Simulation summary

Crystal	Space group	Case	Functional	Remark	Result
WFe2Ni	P4/mmm, No. 123	5 GPa	r²SCAN	-	net magnetic moment μ 0.50 μ_B/atom
Mn3Co4Zn	R-3m, No. 166	-	MACE-MPA-0 (machine-learned potential)	-	second-order elastic constant C44 76.39 GPa; VRH Poisson's ratio 0.272; vL (polycrystal) 5.873 km s⁻¹; polycrystalline shear wave velocity 3.285 km s⁻¹; Debye temperature (elastic) 477.9 K
B3PAsSb	P3m1, No. 156	+0.8% [0001] uniaxial strain	r²SCAN	-	average lateral strain -0.084 %
BeCu2SiS4	I-42m, No. 121	-	HSE03	-	theoretical direct gap Eg,dir 2.626 eV
Ba2ZrPdO6	Fm-3m, No. 225	-	rSCAN	-	E_form -2.67 eV atom⁻¹
Cd2SiSeS3	P1	on the lattice of Hg2SiSeS3	r²SCAN	-	mean NN distance 2.280 angstrom; ⟨d⟩ from the Cd site to its 4 NNs 2.586 angstrom
W2ZnO4	Fd-3m, No. 227	(111) plane strained biaxially by -2.25%	r2SCAN+SOC	-	theoretical band gap 0.00 eV
LaCu4In	Cmmm, No. 65	-	HSE06	-	DOS within ~0.2 eV of EF 0.400 states/eV per atom; VRH shear modulus G 37.18 GPa; Hill Young's modulus EH 97.19 GPa; VRH Poisson's ratio 0.307; vL (polycrystal) 4.131 km s⁻¹; polycrystalline shear wave velocity 2.180 km s⁻¹
Hf2SSe2Te	P3m1, No. 156	+1.5% [11-20] uniaxial strain	rVV10	without LO-TO splitting	highest phonon wavenumber at q = 0 (without LO–TO splitting) 277 cm^-1
VTiSiC3	P3m1	-	MS2	-	DOS within ~0.2 eV of EF 0.350 states/eV per atom
PtNbSe4	P2/m, No. 10	in the unit cell of ZrNbSe4	r2SCAN+D3(BJ)	-	mean NN distance 2.548 angstrom; ⟨d⟩ from the Pt site to its 6 NNs 2.540 angstrom
Co2Sn3Pb	Fmm2, No. 42	-	r2SCAN+SOC	-	DOS within ~0.2 eV of EF 0.504 states/eV per atom
ScZr2Mg	I-4m2	-	optPBE-vdW	-	E_form 0.04 eV atom⁻¹
ZrTe2 (zirconium ditelluride)	R-3m, No. 166	-2.4% [11-20] uniaxial strain	rVV10	-	min. optical phonon freq. at Γ (imag. as negative) 93.45 cm^-1
A15 Ta3Ge	-	-	AM05	-	DOS within ~0.2 eV of EF 1.092 states/eV per atom
Pt2SnPdSe8	P-1, No. 2	-	rVV10	-	E_form -0.32 eV atom⁻¹